When a (11-20) slab of intermetallic AuPdSn2 (P-3m1) (4.2 Å film) is calculated with r2SCAN+SOC (remark: doubtful), the density of states within about 0.2 eV of the Fermi level is 0.361 states/eV per atom.

When a (100) slab of intermetallic GaSn (I-4m2) (11.1 Å film) is calculated with PBE, the density of states within about 0.2 eV of the Fermi level is 0.515 states/eV per atom.

We ran RPBE on a (100) thin film of intermetallic NbMo (about 8 Å thick) and found that its density of states within about 0.2 eV of the Fermi level is 1.118 states/eV per atom.

We ran PBE on ordered Mg1.5Zn0.5In (P-62m) and found that its density of states within about 0.2 eV of the Fermi level is 0.383 states/eV per atom, its shear modulus (Hill average) is 10.99 GPa, its Young's modulus (Hill average) is 30.22 GPa, its elastic constant C11 is 57.30 GPa, its elastic constant C12 is 30.72 GPa and its elastic constant C13 is 29.97 GPa.

We ran r2SCAN+D3(BJ) on a (0001) slab of rhombohedral elemental antimony (18.4 Å film) and found that its density of states within about 0.2 eV of the Fermi level is 0.093 states/eV per atom.

We ran r2SCAN on a (110) thin film of intermetallic ScAu2In (about 7 Å thick) (remark: doubtful) and found that its density of states within about 0.2 eV of the Fermi level is 0.594 states/eV per atom.

When LaAg2 (Imma) is calculated with PBEsol, the density of states within about 0.2 eV of the Fermi level is 0.820 states/eV per atom.

When Hf2CN (Pmmn) is calculated with LDA, the density of states within about 0.2 eV of the Fermi level is 0.188 states/eV per atom.

When Pb3C2Ge (P3m1) is calculated with WC, the density of states within about 0.2 eV of the Fermi level is 0.242 states/eV per atom.

When intermetallic La2Ni2In (P4/mbm) is calculated with r2SCAN, the density of states within about 0.2 eV of the Fermi level is 0.662 states/eV per atom.

When a (110) film of RuAl (about 11 Å thick) is calculated with WC, the density of states within about 0.2 eV of the Fermi level is 0.995 states/eV per atom.

When a (010) slab of CoCuGaAs (cobalt copper gallium arsenide) (Pmn2_1) (5.8 Å film) is calculated with PBE, the density of states within about 0.2 eV of the Fermi level is 0.764 states/eV per atom.

When a (111) slab of intermetallic TaRu3 (Pm-3m) (6.7 Å film) is calculated with PBEsol, the density of states within about 0.2 eV of the Fermi level is 1.207 states/eV per atom.

We ran r2SCAN+SOC on the (110) surface of WMoSi4 (Imma) (5.9 Å film) and found that its density of states within about 0.2 eV of the Fermi level is 0.413 states/eV per atom.

When a (110) slab of MoCoSi (molybdenum cobalt silicide) (F-43m) (9.7 Å film) is calculated with optB86b-vdW (remark: doubtful), the density of states within about 0.2 eV of the Fermi level is 0.606 states/eV per atom and the spin polarisation near the Fermi level is 5.00 %.

We ran r2SCAN on a (110) slab of ordered Mg0.5Hg0.5S (P4/mmm) (8.1 Å film) (remark: doubtful) and found that its density of states within about 0.2 eV of the Fermi level is 0.102 states/eV per atom.

When a (001) slab of B11 TiCu (5.9 Å film) is calculated with PBEsol, the density of states within about 0.2 eV of the Fermi level is 2.369 states/eV per atom.

We ran LDA on a (110) thin film of intermetallic CuInAl (about 9 Å thick, with Ga for the outermost In) (remark: doubtful) and found that its density of states within about 0.2 eV of the Fermi level is 0.495 states/eV per atom.

We ran PBEsol on a (10-10) slab of Mo3CrN4 (molybdenum chromium nitride) (P-3m1) (4.9 Å film) (remark: doubtful) and found that its density of states within about 0.2 eV of the Fermi level is 0.568 states/eV per atom.

We ran RPBE on the (0001) surface of NbC (P63/mmc) (6.7 Å film) and found that its density of states within about 0.2 eV of the Fermi level is 0.323 states/eV per atom.

We ran PBE on a (100) thin film of intermetallic TaGa3 (about 10 Å thick, with Cd for the outermost Ga) and found that its density of states within about 0.2 eV of the Fermi level is 0.601 states/eV per atom.

When a (010) slab of CoNiGeSi (Pmc2_1) (5.8 Å film) is calculated with PBEsol, the density of states within about 0.2 eV of the Fermi level is 0.500 states/eV per atom.

We ran PBE+D3(BJ) on AuBiAsCl (R3m) and found that its density of states within about 0.2 eV of the Fermi level is 0.647 states/eV per atom and its mean Fermi velocity is 4.501 10⁵ m/s.

When a (100) slab of intermetallic TaMo2 (Fmmm) (6.3 Å film) is calculated with PBEsol, the density of states within about 0.2 eV of the Fermi level is 1.335 states/eV per atom.

When a (001) thin film of elemental silicon (Si) (about 10 Å thick) is calculated with LDA (remark: doubtful), the density of states within about 0.2 eV of the Fermi level is 0.381 states/eV per atom.

When a (110) slab of D03 Fe3Ga (4.0 Å film) is calculated with PBEsol, the density of states within about 0.2 eV of the Fermi level is 1.067 states/eV per atom, the spin polarisation near the Fermi level is -53.17 % and the largest spin moment on one atom is 2.577 μB.

When a (010) slab of NbWO4 (niobium tungsten oxide) (Cmmm) (14.1 Å film) is calculated with RPBE, the density of states within about 0.2 eV of the Fermi level is 0.488 states/eV per atom.

We ran PBEsol on a (110) thin film of intermetallic MnCoAl2 (about 8 Å thick, with In for the outermost Al) and found that its density of states within about 0.2 eV of the Fermi level is 0.813 states/eV per atom, its spin polarisation near the Fermi level is -25.45 % and its largest spin moment on one atom is 2.570 μB.

We ran r2SCAN on HfZrCN (R3m) and found that its density of states within about 0.2 eV of the Fermi level is 0.235 states/eV per atom and its mean Fermi velocity is 8.800 10⁵ m/s.

We ran PBE on a (010) slab of beta-tungsten diphosphide (16.7 Å film) and found that its density of states within about 0.2 eV of the Fermi level is 0.315 states/eV per atom.

When a (111) slab of elemental ruthenium (Ru) (Fm-3m) (10.9 Å film) is calculated with PBEsol, the density of states within about 0.2 eV of the Fermi level is 1.238 states/eV per atom.

We ran PBEsol on a (111) thin film of metallic rhodium (Rh) (about 11 Å thick) and found that its density of states within about 0.2 eV of the Fermi level is 1.538 states/eV per atom.